Simulation summary

Crystal & Space group & System & Method & Remark & Substitutional energy [eV] \\
\hline
Ti$_5$NbC$_3$N$_3$ & P3m1 & F at the N position (site 3 of 3), 1 of 12 replaced & HSE & doubtful: it includes the strain energy of another functional's geometry & -0.6 \\
beta-Al$_2$TiO$_5$ & - & Mn at the Ti position, 1 of 6 replaced & r²SCAN & - & 4.3 \\
Na$_2$CdSnCl$_6$ & R3 & S at the Cl position (site 1 of 2), 1 of 24 replaced & GGA-PBEsol & - & 2.2 \\
Nb3GaC2 & P63/mmc & Hf substituting for Nb (3-fold site), 1 in 24 & LDA & doubtful: it includes the strain energy of another functional's geometry & -0.6 \\
Bi$_2$GeO$_5$ & Cm & N at the O position (site 3 of 4), 1 of 20 replaced & LDA & doubtful: it includes the strain energy of another functional's geometry & 4.7 \\
Rb$_2$CaBr$_4$ & C2/m & Se at the Br position (next to 2 Ca), 1 of 20 replaced & r²SCAN & - & 2.6 \\
ordered W$_{0.75}$Mo$_{0.25}$SeTe & P-6m2 & Ta at the Mo position, 1 of 4 replaced & rVV10 & - & -0.7 \\
Mg$_2$GeO$_4$ & Fd-3m & Sn at the Ge position, 1 of 8 replaced & vdW-DF3-opt1 & doubtful: it includes the strain energy of another functional's geometry & 0.6 \\
Cu2CdSiS3Te & Cm & Bi substituting for S (site 1 of 2), 1 in 12 & HSE & - & 2.7 \\
hexagonal Ni$_3$Sn & - & Au at the Sn position, 1 of 6 replaced & GGA-PBEsol & - & 1.3 \\
ε-TaN & P-62m & Zn at the Ta position (6-fold site), 1 of 18 replaced & HSE & - & 4.3 \\
ordered InP$_{0.75}$Sb$_{0.25}$ & P1 & Se at the Sb position (site 1 of 2), 1 of 4 replaced & GGA-PBEsol & doubtful & -0.6 \\
Ga4GeSb2Te & I-42m & Al substituting for Ga, 1 in 16 & optB88-vdW & doubtful: it includes the strain energy of another functional's geometry & -0.3 \\
Mg2Ir5ZnB2 & P4/mbm & Pt substituting for Ir (14-fold site), 1 in 20 & r²SCAN & doubtful & -0.5 \\
Bi2Si3O9 & P63/m & K substituting for Bi, 1 in 4 & mBEEF & doubtful: it includes the strain energy of another functional's geometry & 1.5 \\
Nb3Al2C & P4132 & As substituting for Al, 1 in 8 & MACE-MPA-0+D3(BJ) (machine-learned potential) & - & 0.5 \\